{"formula": "amorphous In-Ga-O with In:Ga = 1:1", "case": "Ga atom (bonded to 5 O; 2.86 Å from the defect) at interstitial H (charge -1; as H on metal; nearest metals In at 1.8 Å, Ga at 2.3 Å, Ga at 2.9 Å, In at 3.0 Å and Ga at 3.2 Å)", "xc": "HSE06 on r2SCAN geometries", "remark": "such values missed their lab check; a learned potential made the glass; usually not the lowest form at this charge", "⁷¹Ga quadrupole coupling constant (C_Q) [MHz]": 11.7}
{"formula": "monoclinic (P21/c) Hf0.5Zr0.5O2 with Ca on 3.12% of the cation sites and compensating vacancies on 1.56% of the O sites", "case": "clamped to the polar phase's (111) plane at 0% biaxial strain, in its own lowest orientation, one quasi-random Zr16Hf15CaO63 cell", "xc": "r2SCAN+rVV10", "remark": "the monoclinic phase is strongly distorted", "effective coordination number of oxygen": 3.2, "mean bond distance of O to its bonded neighbours [angstrom]": 2.126}
{"formula": "gas-phase reaction NbBr2 → NbBr + Br", "xc": "ωB97M-V//PBE0-D3(BJ)", "remark": "not checked against measurements", "bond dissociation energy at 298 K (as an enthalpy) [kJ/mol]": 412.2, "Gibbs energy change on reaction at 298 K and 1 bar [kJ/mol]": 377, "Gibbs energy change on reaction at 500 K and 1 bar [kJ/mol]": 352, "Gibbs energy change on reaction at 700 K and 1 bar [kJ/mol]": 327}
{"formula": "atomic Cu adsorbed on Al-terminated θ-CuAl2(001) precovered with 5.5 Cl per nm²", "case": "1.46 nm² of surface per periodic cell", "xc": "rev-vdW-DF2", "remark": "the surface itself rearranges; an adsorbed atom has sunk below the surface", "minimum adsorbate–surface Cu–Al distance [angstrom]": 2.37, "minimum Cu-Cu bond length between adsorbate and surface [angstrom]": 2.59}
{"formula": "TiN(111), with a full layer of O in the places of the next N, and H on one O in three", "case": "reaction O-H* + MoO2Cl2 → O-MoO2Cl* + HCl at a full inhibitor layer of trimethoxy(propyl)silane (bound by Si(nPr)(OMe)3 + H* → SiC5H13O2* + CH4O; 1.8 per nm²), 1.62 nm² cell", "xc": "rev-vdW-DF2//r2SCAN+rVV10", "remark": "not checked against measurements; from a constrained structure, not a true saddle; other bonds change too; the products lie above the transition state", "ΔE‡ relative to the separated reactants [eV]": -0.01, "inhibitor-induced shift in transition-state energy (inhibited minus uninhibited surface, each at its best site) [eV]": 0.18}
{"formula": "SiH adsorbed on the (110) facet of tetragonal-phase MoSi2 terminated by molybdenum and silicon", "xc": "rev-vdW-DF2", "adsorbate net charge from Bader charge analysis [e]": -0.29, "ΔWF on adsorption, 1.25 nm² per adsorbate [eV]": 0.03, "largest harmonic frequency of the adsorbed species [cm-1]": 2100}
{"formula": "orthorhombic NaSi6", "sg": "Cmcm, No. 63", "case": "r2SCAN-relaxed structure, a < b < c", "xc": "r2SCAN", "ballistic conductance per unit area across the (111) plane [×10¹⁵ S/m²]": 0.424}
{"formula": "oxygen vacancy in amorphous InGaZnO4", "case": "mean value over the sites", "xc": "HISS + transition-state theory with r2SCAN prefactors", "remark": "a learned potential made the glass; not checked against measurements", "log₁₀ Γ_v (Γ_v in s⁻¹), minimum-barrier vacancy hop, charge +2, T = 100 °C": 3.6, "log₁₀ Γ_v (Γ_v in s⁻¹), minimum-barrier vacancy hop, charge +2, T = 250 °C": 6.3, "log₁₀ Γ_v (Γ_v in s⁻¹), minimum-barrier vacancy hop, charge +2, T = 400 °C": 7.9}
{"formula": "reaction VBr4(g) + e⁻ → VBr3⁺(g) + Br⁻(g) + e⁻", "xc": "B2GP-PLYP-D3(BJ)//ωB97X-D3(BJ)", "remark": "not checked against measurements", "thermochemical onset at 0 K [eV]": 8.08}
{"formula": "reaction IrH(PF3)4(g) + 9/4 O2(g) → Ir(s) + 4 POF3(g) + 1/2 H2O(g)", "xc": "RPBE//rev-vdW-DF2", "remark": "this method missed its lab check, putting depositions too far uphill", "ΔE_el for the reaction [eV]": -9.75, "thermodynamic driving force as ΔG of reaction at 200 °C, each gas at 1 bar [eV]": -10.36, "thermodynamic driving force as ΔG of reaction at 300 °C, each gas at 1 bar [eV]": -10.49, "thermodynamic driving force as ΔG of reaction at 400 °C, each gas at 1 bar [eV]": -10.62}
{"formula": "non-crystalline In–Ga–Zn oxide with [In]:[Ga]:[Zn] = 5:1:6", "case": "O atom (bonded to 2 In and 1 Zn; 2.49 Å from the defect) at an O vacancy holding one H (charge +1; as H on metal; the missing O was bonded to 2 In and 2 Zn; nearest metals Zn at 2.0 Å, In at 2.3 Å, Zn at 2.4 Å, In at 2.5 Å and Zn at 2.9 Å)", "xc": "r2SCAN", "remark": "not checked against measurements; a learned potential made the glass; without the cell's charged background, about 0.2 eV higher per unit of positive charge; with the core hole its sign may differ", "initial-state contribution to the O 1s binding energy shift from the average over O atoms in the defect-free film [eV]": 0.06, "defect-induced initial-state shift in the O 1s binding energy of the same atom [eV]": 0.27}
{"formula": "monoclinic (P21/c) HfO2 with Ti on 6.25% of the cation sites", "case": "clamped to the polar phase's (111) plane at +1% biaxial strain, in its own lowest orientation, one quasi-random Hf30Ti2O64 cell", "xc": "r2SCAN+rVV10", "remark": "not checked against measurements; the monoclinic phase is strongly distorted", "shortest axis of the pseudocubic unit cell [angstrom]": 5.040, "length of the middle pseudocubic axis [angstrom]": 5.156, "longest pseudocubic lattice parameter [angstrom]": 5.406}
{"formula": "formation of TiCpCl2* + Al(CH3)2Cl* from TiCpCl3* + Al(CH3)2* on the Al-terminated Al3Ti(110) slab", "xc": "RPBE//rev-vdW-DF2", "remark": "a lower minimum lies just before the saddle; further bonds break past the saddle", "reaction barrier referenced to the separately adsorbed reactants [eV]": 0.60}
{"formula": "monoclinic As2Se3 (arsenic(III) selenide)", "sg": "C2/m, No. 12", "case": "H_i defect", "xc": "DD-RSH-CAM", "remark": "a lower state may be missing; this method missed its lab check", "E(−/+) - E_VBM [eV]": 0.66, "E_CBM - E(−/+) [eV]": 0.28}
{"formula": "Al(CH3CH(CH2)CH3)F2/CoAl(110) (Al/Co-terminated)", "xc": "rev-vdW-DF2", "longest Al-F bond length in the adsorbate [angstrom]": 1.83}
{"formula": "monoclinic zirconium oxide", "case": "C_i defect", "xc": "DD-RSH-CAM", "remark": "a lower state may be missing; this method missed its lab check", "E(2+/4+) - E_VBM [eV]": 3.15, "E_CBM - E(2+/4+) [eV]": 3.14, "E(0/2+) - E_VBM [eV]": 4.43, "E_CBM - E(0/2+) [eV]": 1.86}
{"formula": "tetragonal Ni2LuGe2", "sg": "I4/mmm, No. 139", "xc": "r2SCAN + Boltzmann transport", "remark": "this method missed its lab check", "electron mean free path λ along a at 295 K, from the ρλ product and the phonon-limited resistivity [nm]": 4.01, "electron mean free path in the c direction at 295 K, as the ρλ product over the electron-phonon resistivity [nm]": 5.46, "current-weighted electron MFP along a at 295 K [nm]": 5.19, "current-weighted average electronic mean free path in the c direction at 295 K [nm]": 6.22}
{"formula": "copper at a coherent Σ3 (111)[1-10] twin boundary in face-centered cubic rhodium", "case": "on Rh sites, solute coverage 5.33 atoms/nm²", "xc": "LAK + Landauer transport", "remark": "the same calculation in r2SCAN missed its lab check on pure metals' clean boundaries; may not be converged", "ΔRA relative to the clean boundary [fΩ m²]": 0.247, "specific resistance (resistance × area) [fΩ m²]": 0.314, "mean electron reflection probability [%]": 41.2, "Landauer conductance per unit area [×10¹⁵ S/m²]": 1.312}
{"formula": "AlN (aluminium nitride)", "case": "V_N defect, most stable geometry for each charge state", "xc": "r2SCAN", "remark": "not checked against measurements", "relaxation volume in charge state 0 [Å³]": -0.2, "strain derivative of the formation energy in charge state 0 under tensile biaxial strain in the (001) plane [meV/%]": 23, "strain sensitivity of the defect formation energy under [100] uniaxial tensile stress, signed minimum over orientations (q = 0) [meV/%]": -10, "highest slope of formation energy vs. tensile strain among defect orientations, uniaxial stress along [100], charge 0 [meV/%]": 44}
{"formula": "a free-standing (011) film of 6 cation layers cut from polar orthorhombic (Pca21) HfO2", "case": "polar axis c, with 1 × (F⁻ added on the positive face and O replaced by F on the negative face) per 37 Å² cell", "xc": "one-shot HSE06 on r2SCAN+rVV10 orbitals and geometries", "remark": "not checked against measurements; the k-mesh can miss a band edge", "electron affinity from the bulk CBM at the positive polar surface [eV]": 3.17, "EA (bulk band edge, negative polar face) [eV]": 1.21}
{"formula": "defect complex of an oxygen vacancy and an added chlorine atom near the a-Al2O3/a-InGaZnO4 heterointerface", "case": "0.4 angstroms inside the Al2O3 (amorphous) from interface 2", "xc": "r2SCAN", "remark": "one site in one model; includes a wider rearrangement of the stack; an unsure charge correction; a lower structure may be missing; not checked against measurements", "passivation reaction energy referenced to Cl2 molecules, with the Fermi level at mid-gap of amorphous InGaZnO4 (negative = exothermic) [eV]": 0.39, "passivation energy relative to HCl less 1/2 H2, E_F at midgap of amorphous InGaZnO4 (negative if exothermic) [eV]": 1.36}
{"formula": "cubic TiC (titanium monocarbide)", "sg": "Fm-3m, No. 225", "case": "vacancy-mediated migration of Zn, substitutional on the C site, paired with V_C", "xc": "r2SCAN", "remark": "not checked against measurements; activation energies built on it missed their lab check", "barrier to long-range 3D migration [eV]": 2.86, "highest saddle-point energy for solute jumps, relative to the most stable solute–vacancy pair [eV]": 1.49}
{"formula": "Ru(0001)-p(2×2)-O (θ = 1/4, hcp sites)", "case": "intact adsorbed NH2, adsorbed at an areal density of 0.99/nm²", "xc": "r2SCAN on r2SCAN+rVV10 geometries", "Φ_(surface+adsorbate) [eV]": 4.81}
{"formula": "reaction Ir(Me-amd)(CO)* → Ir(CO)* + Me-amd* on Si-terminated IrSi(011) (axes b < a < c)", "case": "Me-amd: N,N'-dimethylacetamidinate", "xc": "optB88-vdW//rev-vdW-DF2", "remark": "this method puts whole depositions too far uphill", "reaction energy relative to isolated adsorbed species, without coadsorbate interactions [eV]": -0.09}